Calculated properties

Formula; Case; Method; Remark; Result
complex of one oxygen vacancy and 2 hydrogen atoms near the interface of Al₂O₃ on GaN(0001); a-Al₂O₃/GaN(0001) Ga-face, interface 1, 4.8 Å into the a-Al₂O₃; TASK; "one site in one model; the passivant doesn't stay bonded at the defect; a nearby site is lower; a lower state of another sort isn't counted; the same calculation in HSE06 missed its lab check"; transition level above valence band of GaN (+4/+2) 0.29 eV
missing O atom near the interface of a HfO₂ film on GaN(0001); amorphous HfO₂ on GaN(0001̄) (N face), interface no. 2, 4.7 Å from the interface into the HfO₂, site with 3 Hf nearest neighbours; HISS; "one site in one model; not converged with the cell's size; a lower structure may be missing; the same calculation in HSE06 missed its lab check"; transition level above valence band of GaN (+2/0) 3.90 eV
an O vacancy near the interface of Al2SiO5 on GaN(0001); 3.0 Å into the amorphous Al2SiO5 from interface 1, the Ga face, (0001), of GaN against Al2SiO5, at a site bonded to 1 Al + 1 Si; TASK; "one site in one model; a metastable level in HSE06; the same calculation in HSE06 missed its lab check"; transition level above valence band of GaN (+1/0) 1.22 eV
missing O atom near the interface of a SiO₂ film on GaN(11̄00); a-SiO₂ side, 1.5 Å from interface 1, site with 2 Si nearest neighbors; HSE06; "one site in one model; a metastable level; a nearby site is lower; a lower state of another sort isn't counted; this method missed its lab check"; "transition level above valence band of GaN (+1/0) 1.01 eV; transition level below conduction band of GaN (+1/0) 2.20 eV; transition level above valence band of amorphous SiO2 (+1/0) 1.95 eV; transition level below conduction band of amorphous SiO2 (+1/0) 5.52 eV"
Ga-vacancy defect near the interface of a pseudomorphically strained Al₀.₂₅Ga₀.₇₅N epilayer on GaN(0001); 1.0 Å inside GaN from its Ga-polar (0001) interface with Al₀.₂₅Ga₀.₇₅N (interface 1), bonded to 4 N; r2SCAN; "one site in one model; a metastable level in HSE06; a broken-symmetry spin state; the same calculation in HSE06 missed its lab check"; transition level above valence band of GaN (+1/0) 0.04 eV
Se_N at an interfacial N dangling bond with three Ga back-bonds in Si₃N₄ on the polar faces of GaN; Si₃N₄/GaN interface 2, nitrogen-polar (0001̄) orientation of the GaN, 1.0 Å into the GaN; TASK; "one site in one model; the same calculation in HSE06 missed its lab check"; "transition level above valence band of GaN (+2/+1) 0.26 eV; transition level above valence band of GaN (+1/0) 0.56 eV"
Ga-vacancy defect near the interface of a pseudomorphically strained Al₀.₅Ga₀.₅N epilayer on GaN(0001); 6.2 Å inside GaN from its Ga-polar (0001) interface with Al₀.₅Ga₀.₅N (interface 1), bonded to 4 N; r2SCAN; "one site in one model; the same calculation in HSE06 missed its lab check"; "transition level above valence band of GaN (0/-1) 0.94 eV; transition level above valence band of GaN (-1/-2) 1.34 eV; transition level above valence band of GaN (-2/-3) 1.76 eV"